| Crystal | Space group | System | Method | Remark | Result |
|---|---|---|---|---|---|
| Ni$_2$Al$_3$ intermetallic | P-3m1, no. 164 | I interstitial ($\mathrm{I_{i}}$), another low-energy site, I coordinated by 6 Al and 4 Ni, host Al and Ni displaced off the lattice sites, 0.71 Å from the nearest ideal Al site | RPBE on rescaled r2SCAN geometries | not checked against measurements; the lowest interstitial has a host atom off its site, which may take a high barrier to reach | ZPE-uncorrected site energy measured from the r2SCAN-preferred iodine site (coordination of 6 Ni and 6 Al, host aluminum displaced off the lattice sites) -0.02 eV |
| C | Fd-3m | Mg on C's site next to a vacancy of C, charge -2, spin 1, about D3d symmetry, nucleus: C with 3 C at 1.50 Å and 1 Mg at 2.07 Å, with the most spin, mean of 6 alike | HSE06 | - | ¹³C isotropic hyperfine parameter a$_{iso}$ 48.6 MHz; dipolar ¹³C hyperfine coupling constant T (A∥ = a$_{iso}$ + 2T) 14.6 MHz; net spin within the atom's Voronoi cell 0.253 electrons; s contribution to the site's PAW-sphere spin magnetisation 0.018 electrons; spin-up minus spin-down p occupation in the atom's PAW sphere 0.158 electrons |
| Ge(110), with one H on each top Ge atom | - | etch step (*Ge)(*GeH)2Ge• + CCl4(g) → (*Ge)(*GeH)2GeCl + CCl3(g) (the dangling bond taking Cl from CCl4), 1.36 nm² cell | rev-vdW-DF2//r2SCAN+rVV10 | not checked against measurements | adsorption energy E$_{ads}$ before reaction (negative = exothermic) -0.35 eV; energy of the separated products relative to the separated reactants -0.74 eV; energy of the adsorbed products relative to the separated reactants -1.01 eV; energy required to desorb the volatile reaction product 0.27 eV |
| wurtzite Zn$_{0.67}$Mg$_{0.33}$O(0001) sandwiched between short-circuited W-terminated WN(0001) electrodes | - | film of 8 cation planes, ordered alloy, rarer cation arranged in zigzag chains, WN in the NiAs structure strained in-plane to the film, one polarization domain | r2SCAN+rVV10 | not checked against measurements; an interface reacted; carriers spilled into the film in r2SCAN+rVV10, so barriers and fields reflect a pinned band edge, not the interface | out-of-plane polarization at the film center normalized to the bulk value 100 % |
| HfZrO$_4$ (HZO) | Pc, no. 7 | Ga substituting for Hf complexed with W substituting for Hf (GaHf–WHf), polar orthorhombic phase, Hf and Zr in alternate (001) planes, charge -1, spin 1, about C1 symmetry, nucleus: Zr with 7 O at 2.08 to 2.29 Å, 3.38 Å from the atom with the most spin | HSE06 | hardly checked against measurements for such a metal; the isotropic part is numerically unsure by about 3 MHz; the isotropic part lacks core polarization | a$_{iso}$(⁹¹Zr) -6.44 MHz |
| thermal atomic layer deposition of ZrSi$_2$ on Si-terminated ZrSi$_2$(021) (cell setting c < a < b) using ZrF$_4$ followed by Si$_2$H$_6$ | - | doses: 10 Pa for 2 s then 100 Pa for 10 s, with 5 s purges | a mean-field microkinetic model on RPBE//rev-vdW-DF2 (worse than guessing on published processes) | this model missed its lab check; some by-products' volatility is assumed; no growth of ZrSi2; that may be false, as this functional puts deposition too far uphill | net Si deposition per ALD cycle at 100 °C 0.00 atoms/nm²; net Zr deposition per ALD cycle at 100 °C 0.00 atoms/nm²; net Si deposition per ALD cycle at 200 °C 0.00 atoms/nm²; net Zr deposition per ALD cycle at 200 °C 0.00 atoms/nm²; net Si deposition per ALD cycle at 300 °C 0.00 atoms/nm²; net Zr deposition per ALD cycle at 300 °C 0.00 atoms/nm² |
| short-circuited metal-insulator-metal stack (metal: W(110), insulator: wurtzite AlN(0001)) | - | 8 cation planes thick, bcc W strained to fit the film, abrupt single-domain model, polarized from bottom to top, with one N vacancy in the layer of cation plane 6 from the bottom, one per 42 Å², neutral cell, planes counted from the interface that the polarization points away from | r2SCAN+rVV10 | not checked against measurements | Fermi-level density of states of cation layer 1 0.012 per eV per cation; Fermi-level density of states of cation layer 2 0.00099 per eV per cation; Fermi-level density of states of cation layer 3 0.00012 per eV per cation; Fermi-level density of states of cation layer 4 3.9e-05 per eV per cation; Fermi-level density of states of cation layer 5 0.00014 per eV per cation; Fermi-level density of states of cation layer 6 0.00067 per eV per cation |
| InGaZnO4 | P2/m | Hf on In's site next to W on In's site, with its cations ordered, on the In site with 6 O neighbours at a mean 2.19 Å and the In site with 6 O neighbours at a mean 2.19 Å, net spin 1 μB at charge +3 and 2 μB at charge +2, in a metastable form at charge +3 | DD-r2SCAN | the pair isn't bound at some charges | transition level ε(+3/+2) measured from the VBM 2.69 eV; transition level ε(+3/+2) measured down from the CBM 1.39 eV |
| surface reaction cod* → cyclo[CH$_2$CH$_2$CHCHCH$_2$CHCHCH]* + H* on the (100) facet of Rh | - | cod: 1,5-cyclooctadiene | optB88-vdW//rev-vdW-DF2 | not checked against measurements | energy of reaction with all species adsorbed separately -0.49 eV |
| wurtzite AlN | P63mc | Na on Al's site, net spin 3 μB at charge +1 and 2 μB at charge 0 | r2SCAN | the spin is unsure; such values missed their lab check | emission FWHM at 0 K for electron capture in charge state +1 0.40 eV |
| H$_2$* → 2 H* on aluminum/rhodium-terminated RhAl(110) precovered with 6.9 chlorine atoms per square nanometre | - | A = 1.01 nm² | r2SCAN+rVV10//rev-vdW-DF2 | the same calculation in rev-vdW-DF2 missed its lab check on clean surfaces' barriers; any barrier to entering the layer is left out | apparent activation energy relative to the gas-phase reactant -0.32 eV |
| Al$_2$O$_3$(0001) (α phase, clean surface) | - | surface Al atom (bonded to 3 O, and to N of the adsorbate; 0.3 Å above the adsorbate-free surface's top heavy atom) beside intact adsorbed MeNH2, coverage 0.73 × 10¹⁴ cm⁻² | PBEsol ΔSCF on r2SCAN+rVV10 geometries | its calibration, in a metal, may not carry over | binding energy E$_b$ of the aluminum 2p3/2 level with respect to the vacuum level of the surface without adsorbates (calibrated to one measured line) 78.20 eV |
| AlClF$_2$(a) → AlF$_2$(a) + Cl(a) on RuAl(110)-Al/Ru | - | - | r2SCAN+rVV10//rev-vdW-DF2 | this method puts whole depositions too far uphill; the slab's lower magnetic state isn't used | energy of reaction with all species adsorbed separately 0.02 eV |
| cubic boron arsenide | - | P interstitial ($\mathrm{P_{i}}$), [defect] = 1×10²⁰ cm⁻³, q = +1, ignoring scattering from mobile carriers | r2SCAN + T-matrix and Boltzmann transport | this method missed its lab check on dopants that give free carriers | κ$_{ph}$ at T = 200 K 98.5 W m⁻¹ K⁻¹; κ$_{ph}$ at T = 400 K 79.2 W m⁻¹ K⁻¹; κ$_{ph}$ at T = 600 K 68.6 W m⁻¹ K⁻¹ |
| 4H-silicon carbide | - | C on the Si site complexed with Mg substituting for Si (CSi–MgSi), hk configuration on the Si sublattice, M = 2 μB (q = 0) and 1 μB (q = -1), metastable geometry in the -1 charge state | HISS | the spin is unsure | ΔQ in the one-dimensional configuration coordinate diagram (0/-1) 0.88 amu^½ Å; maximum atomic displacement between charge states 0 and -1 0.08 Å |
| a single Ag adatom on Mo(110) under 3% of biaxial tension | - | - | transition-state theory on RPBE with r2SCAN+rVV10's prefactor | not checked against measurements; only a scale, as the barrier is under 3 kT | rate constant k$_{hop}$(400 °C) per path, easiest direction 5.2e+10 s⁻¹ |
| second transition state in the aqueous oxidation of the Si-H bond of Si(SiH3)F2-H (a cluster model of silicon) by H2O2 with NH3 | - | 3 further explicit waters, etchant at 1 mol/L, its parts already together, multistep oxidation; at this point: H-O forms, Si-H breaks, O-O breaks and H transfer | ωB97M-V/SMD//B3LYP-D4 | probably too high, as this functional overestimates saddles with a long O-O bond | Si–H(leaving group) Wiberg bond index 0.48; net atomic charge of the silicon centre from intrinsic atomic orbitals 1.44 e; IAO charge on the leaving H -0.14 e |
| amorphous InGaO_x (In/Ga = 1/5) | - | O atom (bonded to 1 In and 2 Ga; to 1 In and 3 Ga without the defect; 2.70 Å from the defect) at an O vacancy holding two H (charge 0; as two H on metals; the missing O was bonded to 3 Ga; nearest metals Ga at 2.0 Å, Ga at 2.1 Å, Ga at 2.5 Å, Ga at 3.4 Å and In at 3.5 Å) | r2SCAN | not checked against measurements; a learned potential made the glass; with the core hole its sign may differ | ΔE$_B$(O 1s, initial state) with respect to the pristine-film O average -0.10 eV; O 1s binding energy shift without final-state effects, relative to the same atom in the absence of the defect -0.37 eV |
| β-gallium(III) oxide | - | Li substituting for Ga complexed with S substituting for O (LiGa–SO), charge 0, on the Ga site with 4 O at 1.84 to 1.87 Å and the O site with 3 Ga at 1.84 to 1.94 Å, atom: S with 1 O at 1.73 Å, 2 Ga at 2.29 to 2.52 Å and 1 Li at 2.52 Å, part of the defect | HSE06 ΔSCF on r2SCAN geometries | such values missed their lab check, which had only other elements | S 2p core-level binding energy shift relative to substitutional S on the O site in charge state 0 1.37 eV |
| Ta2C | P-3m1 | dissolved Cd, rich limits set by the pure elements or spontaneous vacancies, ignoring other compounds | RPBE on r2SCAN geometries | the same calculation in r2SCAN missed its lab check | equilibrium activation energy Q for diffusion via Ta vacancies in the Ta-rich limit, measured from its lowest-energy site 7.90 eV; C-rich equilibrium activation enthalpy of diffusion via V_Ta, with its most stable site as the zero of energy 6.91 eV |
| one substitutional indium atom on the molybdenum sublattice 4.6 Å beneath the Mo/Si-terminated (110) facet of tetragonal-phase MoSi$_2$ | - | - | r2SCAN+rVV10 on rescaled rev-vdW-DF2 geometries | the same calculation in rev-vdW-DF2 missed its lab check on pure metals | substitution energy E$_{sub}$ with InH$_3$ gas minus 3/2 H$_2$ as the In reservoir and solid Mo as the Mo reservoir 3.36 eV |
| tetragonal germania | - | Al substituting for Ge complexed with N substituting for O (AlGe–NO), charge +1, spin 1/2, about C1 symmetry, nucleus: Al with 5 O at 1.76 to 1.97 Å and 1 N at 1.89 Å, part of the defect, 1.89 Å from the atom with the most spin | PBEsol on HSE06 geometries | this charge is never the stable one; the isotropic part lacks core polarization | ²⁷Al isotropic hyperfine coupling constant -11.5 MHz; ²⁷Al anisotropic hyperfine constant b (A∥ = a + 2b) 1.79 MHz |
| F/Si(110) at a coverage of one F on every top-layer Si atom | - | etch step (*Si)(*SiF)2SiF + H2O(g) → (*Si)(*SiF)2Si(OH) + HF(g) (H2O replacing F), in-plane cell area of 1.25 nm² | rev-vdW-DF2//r2SCAN+rVV10 | r2SCAN+rVV10 missed its lab check on barriers | activation energy from the adsorbed state 1.03 eV; transition state energy E$_{TS}$ referenced to the free reactants 0.67 eV; ΔE‡_rev (adsorbed products → TS) 0.30 eV |
| wurtzite gallium nitride | - | Mn substituting for Ga complexed with Sn substituting for Ga (MnGa–SnGa), charge +1, spin 2, about C1 symmetry, nucleus: Ga with 4 N at 1.94 to 1.95 Å, 3.11 Å from the atom with the most spin | DD-PBE0 on HSE06 geometries | - | e²qQ/h for ⁶⁹Ga -3.29 MHz; net spin within the atom's Voronoi cell 0.011 electrons |